Mo4W5Nb [P4/mmm, No. 123] by MACE-MPA-0 (machine-learned potential) => elastic stiffness c44 110.2 GPa, VRH Poisson's ratio 0.328, isotropic aggregate VP 5.925 km s⁻¹, transverse sound velocity vt of the polycrystalline aggregate 3.001 km s⁻¹, Debye temperature from elastic constants 396.9 K
In2ScY2 [P4/mbm, No. 127], (100) face, 11.7 Å film by DFT (r2SCAN) => work function φ 3.34 eV
IrV2C [R3m, No. 160], (11-20) face, 7.1 Å film by SevenNet-0 (machine-learned potential) => specific surface energy 2.85 J/m^2
TiNiAl2 [Cmcm], (001) surface, 12.5 Å film by hybrid DFT (HSE06) (remark: doubtful: it includes the strain energy of another functional's geometry) => specific surface energy 2.37 J/m^2
Al3GaN2P2 [P3m1, No. 156], (11-20) face, 8.7 Å film by HISS (remark: doubtful: it includes the strain energy of another functional's geometry) => specific surface energy 0.43 J/m^2
AuPt3Sb8 [R-3, No. 148] by DFT (r2SCAN) => E_form -0.40 eV/atom
Zn8LaMg4 [C2/m, No. 12], neutral antisite Zn on the Mg sublattice (site 1 of 2), 26-atom cell by vdW-DF2 => D(E) averaged from about 0.4 eV below to about 0.4 eV above EF 0.334 states/eV per atom
AcLiSbH [P3m1, No. 156] by hybrid DFT (HSE06) => computed widest DOS gap near the Fermi level EF 1.980 eV, computed occupied-unoccupied gap 1.980 eV
CoCNO2H5Cl2 [C2/c], neutral N vacancy, 48-atom cell by r2SCANh (remark: doubtful) => computed widest DOS gap near the Fermi level EF 1.128 eV
Sn3CuO4, As substituting for O (next to 1 Cu) in a sheet, 12.5% As by DFT (PBEsol) => work function φ 4.88 eV
Heusler PbPd2Dy by PBEsol+U => computed electronic band gap 0.00 eV
LaCu4Sb3O4S2Se2 [I4mm, No. 107] by DFT (PBEsol) => volume per atom 15.8 Å³ per atom